First-principles data

Calculations on GaInZn4O7 [P63/mmc, No. 194] (+3% uniaxial strain along [1-100]) with r2SCAN yield a total energy per atom referenced to zero strain of 4.873 meV/atom and a stress along the uniaxial loading direction (positive for tension) of 4.513 GPa.
With TM, we obtain for PbTe [P63/mmc] (+2.4% biaxial strain in the (11-20) plane, other dimensions held) a total energy per atom referenced to zero strain of 11.65 meV/atom and an average in-plane stress (σ_xx + σ_yy)/2 (tensile > 0) of 2.180 GPa.
With rVV10, we obtain for PbAt2 [P63mc] (+2.4% uniaxial strain along [11-20], other dimensions held) a total energy per atom referenced to zero strain of 2.006 meV/atom and a stress along the uniaxial loading direction (positive for tension) of 0.590 GPa.
Calculations on Ca3SeC3 [P-6m2, No. 187] (-1.5% uniaxial strain along [0001]) with SevenNet-l3i5 (machine-learned potential) yield a total energy per atom referenced to zero strain of 1.417 meV/atom and a stress along the uniaxial loading direction (positive for tension) of -1.573 GPa.
Calculations on Y2C3N6 [C2/m, No. 12] (-1.5% biaxial strain in the (001) plane) with LDA yield a total energy per atom referenced to zero strain of 3.270 meV/atom and an average in-plane stress (σ_xx + σ_yy)/2 (tensile > 0) of -2.969 GPa.
With r2SCAN, we obtain for GaAlIn4P2As4 [Cm, No. 8] (-1.5% biaxial strain in the (001) plane) a total energy per atom referenced to zero strain of 5.316 meV/atom and an average in-plane stress (σ_xx + σ_yy)/2 (tensile > 0) of -2.263 GPa.
Calculations on CdZn3S3Te [Cm] (-1.5% uniaxial strain along [100]) with PBEsol yield a total energy per atom referenced to zero strain of 1.079 meV/atom and a stress along the uniaxial loading direction (positive for tension) of -1.014 GPa.
Calculations on Mg2SrN2 [P-3m1, No. 164] (+2% biaxial strain in the (0001) plane) with PBEsol yield a total energy per atom referenced to zero strain of 7.175 meV/atom and an average in-plane stress (σ_xx + σ_yy)/2 (tensile > 0) of 3.971 GPa.
Calculations on wurtzite GaN [P63mc] (-1.2% uniaxial strain along [1-100]) with Stillinger-Weber (force field) yield a total energy per atom referenced to zero strain of 1.461 meV/atom and a stress along the uniaxial loading direction (positive for tension) of -3.282 GPa.
Calculations on Zn3CdSe4 [P-4m2, No. 115] (+0.75% biaxial strain in the (110) plane) with CHGNet 0.3.0 (machine-learned potential) yield a total energy per atom referenced to zero strain of 0.386 meV/atom and an average in-plane stress (σ_xx + σ_yy)/2 (tensile > 0) of 0.307 GPa.
With PBEsol, we obtain for SnHgK2Se4 [I-42m, No. 121] (+3% biaxial strain in the (001) plane, other dimensions held) a total energy per atom referenced to zero strain of 7.243 meV/atom and an average in-plane stress (σ_xx + σ_yy)/2 (tensile > 0) of 1.283 GPa.
With PBEsol, we obtain for Zn2HgMg2Te5 [R3m, No. 160] (+6.75% shear strain between [0001] and [11-20]) a total energy per atom referenced to zero strain of 5.447 meV/atom and a tangential stress of 0.824 GPa.
Calculations on AlBN2 [Cm, No. 8] (+1% biaxial strain in the (010) plane, other dimensions held) with rev-vdW-DF2 yield a total energy per atom referenced to zero strain of 2.610 meV/atom and an average in-plane stress (σ_xx + σ_yy)/2 (tensile > 0) of 4.856 GPa.
Calculations on Cu2SiS3 [Cmc21, No. 36] (+1% uniaxial strain along [100]) with r2SCAN yield a total energy per atom referenced to zero strain of 0.583 meV/atom and a stress along the uniaxial loading direction (positive for tension) of 1.073 GPa.
Calculations on Ge2Si [I41/amd, No. 141] (+1% biaxial strain in the (110) plane) with Tersoff (force field) yield a total energy per atom referenced to zero strain of 2.044 meV/atom and an average in-plane stress (σ_xx + σ_yy)/2 (tensile > 0) of 1.493 GPa.
With PET-OMat-S (machine-learned potential), we obtain for Ir2VTaO8 [Immm, No. 71] (+1% biaxial strain in the (001) plane, other dimensions held) a total energy per atom referenced to zero strain of 4.021 meV/atom and an average in-plane stress (σ_xx + σ_yy)/2 (tensile > 0) of 5.573 GPa.